Computed values

At the hybrid DFT (HSE06) level, iron on the aluminum site in alpha-alumina (charge -1, spin 2, about C1 symmetry, nucleus: O with 3 Al at 1.80 to 1.92 Å and 1 Fe at 2.00 Å, 2.0 Å from the atom with the most spin) shows an integrated p spin density inside the atomic PAW sphere of 0.031 electrons.
According to hybrid DFT (HSE06), a defect pair of magnesium on the gallium site and an oxygen vacancy defect in β-gallium oxide (space group C2/m) (charge 0, spin 1/2, on the O site with 3 Ga at a mean 1.91 Å and the Ga site with 6 O at a mean 2.00 Å, about C1 symmetry, nucleus: O with 3 Ga at 1.84 to 1.95 Å, 1.84 Å from the atom with the most spin) (remark: this charge is never the stable one) has an integrated p spin density inside the atomic PAW sphere of 0.048 electrons.
At the hybrid DFT (HSE06) level, a defect pair of arsenic on the nitrogen site and a gallium vacancy defect in wurtzite gallium nitride (space group P63mc) (charge -2, spin 1/2, about Cs symmetry, nucleus: N with 3 Ga at 1.87 to 1.88 Å, 2.77 Å from the atom with the most spin, mean of 3 alike) shows an integrated p spin density inside the atomic PAW sphere of 0.081 electrons.
According to hybrid DFT (HSE06), Se on O's site in wurtzite ZnO (space group P63mc) (charge +1, spin 1/2, about C1 symmetry, nucleus: O with 4 Zn at 1.92 to 2.00 Å, 3.25 Å from the atom with the most spin) has an integrated p spin density inside the atomic PAW sphere of 0.047 electrons.
According to hybrid DFT (HSE06), aluminum on the hafnium site in baddeleyite-type hafnium oxide (charge 0, spin 1/2, about C1 symmetry, nucleus: O with 1 Al at 1.85 Å and 2 Hf at 2.03 to 2.13 Å, 2.65 Å from the atom with the most spin) (remark: a lower, rearranged state exists) has an integrated p spin density inside the atomic PAW sphere of 0.030 electrons.
According to hybrid DFT (HSE06), a defect pair of carbon on the silicon site and a silicon vacancy defect in β-silicon nitride (charge 0, spin 1, about C1 symmetry, nucleus: N with 1 N at 1.37 Å and 2 Si at 1.84 to 1.85 Å, 3.71 Å from the atom with the most spin) (remark: the ground state is unsure) has an integrated p spin density inside the atomic PAW sphere of 0.275 electrons.
At the hybrid DFT (HSE06) level, a defect pair of tin on the silicon site and interstitial oxygen in alpha-quartz silica (charge +1, spin 1/2, about C1 symmetry, nucleus: O with 1 O at 1.32 Å and 1 Sn at 2.20 Å, part of the defect and with the most spin) shows an integrated p spin density inside the atomic PAW sphere of 0.483 electrons.
At the hybrid DFT (HSE06) level, N on O's site in HfSiO4 (space group I41/amd) (charge +3, spin 1, about C1 symmetry, nucleus: O with 1 Si at 1.63 Å and 2 Hf at 2.14 to 2.26 Å, 2.5 Å from the atom with the most spin) (remark: this charge is never the stable one; a lower, rearranged state exists) shows an integrated p spin density inside the atomic PAW sphere of 0.046 electrons.
At the hybrid DFT (HSE06) level, a defect pair of nitrogen on the oxygen site and silicon on the gallium site in IGZO (space group P2/m) (Ga and Zn ordered in rows, charge +1, spin 1/2, on the O site with 2 Ga and 2 Zn at a mean 2.03 Å, about C1 symmetry, nucleus: O with 1 Si at 1.69 Å and 3 In at 2.27 to 2.32 Å, 2.6 Å from the atom with the most spin) shows an integrated p spin density inside the atomic PAW sphere of 0.034 electrons.
At the hybrid DFT (HSE06) level, a defect pair of carbon on the oxygen site and an oxygen vacancy defect in ordered Hf0.5Zr0.5O2 (space group Pc) (polar orthorhombic phase, Hf and Zr in alternate (001) planes, charge +3, spin 1/2, on the O site with 1 Hf and 2 Zr at a mean 2.11 Å and the O site with 2 Hf and 1 Zr at a mean 2.11 Å, about C1 symmetry, nucleus: O with 1 C at 1.40 Å, 1 Hf at 2.17 Å and 2 Zr at 2.21 to 2.28 Å, 1.4 Å from the atom with the most spin) shows an integrated p spin density inside the atomic PAW sphere of 0.063 electrons.
At the hybrid DFT (HSE06) level, an oxygen–titanium divacancy in antiferrodistortive strontium titanate (charge -1, spin 1/2, on the O site with 4 Sr and 2 Ti at a mean 2.49 Å, about C1 symmetry, nucleus: Ti with 6 O at 1.84 to 2.03 Å, 2.0 Å from the atom with the most spin) (remark: this charge is never the stable one; some of the distortion may be the host's own) shows an integrated p spin density inside the atomic PAW sphere of -0.002 electrons and a d-orbital spin population in the atom's PAW sphere of -0.037 electrons.
At the hybrid DFT (HSE06) level, nitrogen on the oxygen site in rutile germanium dioxide (space group P42/mnm) (charge 0, spin 1/2, about C2v symmetry, nucleus: N with 3 Ge at 1.91 to 1.93 Å, part of the defect and with the most spin) shows an integrated p spin density inside the atomic PAW sphere of 0.589 electrons.